Q: What does r2SCAN+rVV10 give for NiHfTe₄ (P3̄m1)?
A: The magnetic moment is 0.00 μ_B/atom.

Q: What does hybrid DFT (HSE06) give for Ba6AuScAl2Ta2O18 (Immm)?
A: The calculated energy gap is 2.35 eV.

Task: estimate the DFT (r2SCAN) result for CoAgSnGe₂ (P3₁21).
Answer: volume per atom 17.7 Å³ per atom

Task: estimate the DFT (r2SCAN) result for Sr₂NbVO₆ (I4₁/amd).
Answer: ΔHf -3.13 eV/atom

Task: estimate the r2SCAN+rVV10 result for LiAuIn₂ (Fm3̄m).
Answer: magnetic moment 0.00 μ_B/atom

Q: What does DFT (r2SCAN) give for YCrCoSi₂ (P4/nmm)?
A: The magnetic moment is 0.00 μ_B/atom.

Q: What does hybrid DFT (HSE06) give for Al₆TaV₃O₁₆ (P1)?
A: The Young's modulus E from the HSE06 hybrid functional is 234 GPa, the shear modulus (HSE06) is 91 GPa and the K0 is 183 GPa.

Task: estimate the DFT (r2SCAN) result for Sc₄InN₅ (R3̄m).
Answer: volume per atom 11.6 Å³ per atom